Calculated properties

MnCo2PtNi4 (P4/mmm)
functional: LDA
minimum optical phonon frequency ω$_{min}$ at the Γ point (imaginary modes negative): 126.0 cm⁻¹

Zr$_{2}$CoNiBi$_{2}$ (P$\bar{4}$m2)
functional: LDA
computed band gap: 0.00 eV

In$_{2}$GaAl$_{2}$BAs$_{6}$ (P1), Cm order with 30% unlike pairs
functional: r2SCAN
average volume per atom: 22.8 Å³ per atom

Rh$_{2}$B$_{3}$ (P6$_{3}$/mmc)
functional: PBEsol
average volume per atom: 9.6 Å³ per atom

CsScTe$_{2}$ (P6$_{3}$/mmc), on the lattice of RbScTe2
functional: SevenNet-0 (machine-learned potential)
K$_{0}$: 34 GPa

Sr$_{3}$Pd$_{7}$Cu$_{2}$ (R$\bar{3}$m), at 2.5 GPa
functional: r2SCAN+D3(BJ)
average volume per atom: 18.0 Å³ per atom

Cd$_{5}$Zn$_{3}$Se$_{6}$Te$_{2}$ (R3m)
functional: PET-MAD-S 1.6 (machine-learned potential)
elastic tensor component C$_{44}$: 16.10 GPa
isotropic Poisson ratio (VRH): 0.331
longitudinal sound velocity v$_{l}$ (polycrystalline): 3.610 km/s
transverse sound velocity v$_{t}$ of the polycrystalline aggregate: 1.815 km/s
Debye temperature derived from elastic moduli: 199.7 K

TaIrNi$_{2}$ (P4/mmm), on the lattice of TaCoNi2
functional: SevenNet-l3i5 (machine-learned potential)
Voigt–Reuss–Hill shear modulus: 94.84 GPa
Hill-averaged Young's modulus: 263.3 GPa
elastic tensor component C$_{11}$: 567.8 GPa
elastic tensor component C$_{12}$: 498.3 GPa
elastic tensor component C$_{13}$: 271.7 GPa
elastic tensor component C$_{33}$: 449.4 GPa

KPtO$_{6}$I (P312)
functional: r2SCAN
ΔH$_{f}$: -0.86 eV/atom

C6H6BrN (P21/m)
functional: r2SCAN+D3(BJ)
remark: doubtful
electron effective mass m*: 4.23 m0

ZnS2O7 (P-1)
functional: HSE06+BSE
electron–hole binding energy of the lowest direct excitonic state: 1.590 eV
refractive index at λ = 589 nm from the Bethe–Salpeter equation: 1.642

CoPt3Mn4 (C2/m)
functional: HSE06
remark: not the ground state
computed band gap: 0.00 eV

PbTiAs$_{2}$O$_{8}$ (C2/m)
functional: SCAN
remark: doubtful: it includes the strain energy of another functional's geometry
ΔH$_{f}$: -1.90 eV/atom

C30H18 (P21/c)
functional: LDA
orientationally averaged effective hole mass (harmonic average): 1.501 m0

Sr2AsBr (R-3m)
functional: BEEF-vdW
remark: without LO-TO splitting
highest optical phonon frequency at Γ: 154 cm⁻¹

Ti$_{4}$MoC$_{2}$N$_{3}$ (R3m)
functional: PBEsol
average DOS within approximately ±0.2 eV of the Fermi level: 0.403 states/eV per atom